Simulation summary

| crystal | case | theory | remark | result |
|---|---|---|---|---|
| H/Si(100)-(2×1) with H-Si-Si-H dimers | etch step (*Si)2SiBr2 + HBr(g) → (*Si)SiBr3 + *SiH (HBr breaking the Si-Si back bond; once the site has reacted with 1 HBr), 1.18 nm² surface cell | transition-state theory on HSE06-D3(BJ)//r2SCAN+rVV10 | r2SCAN+rVV10 missed its lab check on barriers | log base 10 of the number of barrier crossings per second per open site from the gas at 25 °C and 1 Torr -17.7; log base 10 of the number of barrier crossings per second per open site from the gas at 250 °C and 1 Torr -8.8; log base 10 of the number of barrier crossings per second per open site from the gas at 600 °C and 1 Torr -4.0; decadic logarithm of the barrier-crossing rate constant in s⁻¹ from the adsorbed state at 25 °C -12.0; decadic logarithm of the barrier-crossing rate constant in s⁻¹ from the adsorbed state at 250 °C -1.8 |
| SiO₂(101) surface (α-cristobalite) bearing 4.9 OH/nm² as single silanols | reaction O-MoOCl3* + H2O → O-MoCl3(OH)2* (addition across a double bond; following O-H* + MoOCl4 → O-MoOCl3* + HCl; the grafted Mo is bonded to one O of the surface), 1.63 nm² surface cell | transition-state theory on r2SCAN+rVV10 | not checked against measurements; a higher saddle may lie on the way | decadic logarithm of the rate per available site in 1/s, from the gas phase over the barrier, at 1 Torr and 200 °C -5.9; decadic logarithm of the rate per available site in 1/s, from the gas phase over the barrier, at 1 Torr and 300 °C -4.6; decadic logarithm of the rate per available site in 1/s, from the gas phase over the barrier, at 1 Torr and 400 °C -3.7; log k (base 10, s⁻¹) referenced to the adsorbed state, T = 100 °C -8.7; log k (base 10, s⁻¹) referenced to the adsorbed state, T = 200 °C -4.2; log k (base 10, s⁻¹) referenced to the adsorbed state, T = 300 °C -1.3 |